monoclinic SnSi3O8 (C2/m) | DFT-r2SCAN | calculated band-gap energy: 3.92 eV
cubic Li2AgBi (Fm-3m) | DFT-PBEsol | K0: 46 GPa
monoclinic HfZrV2S8 (P2/m), [010], [100] shear strain component = +6.75% | TPSS | density of electronic states g(E) within roughly 0.4 eV on either side of the Fermi level: 0.459 states/eV per atom | spin polarization P close to the Fermi level: 73.41 % | maximum site-projected spin moment: 1.109 μ_B
tetragonal SrMgTe2 (P4/mmm) | AM05 | lowest optical phonon frequency at Γ (imaginary shown as negative): -52.88 cm-1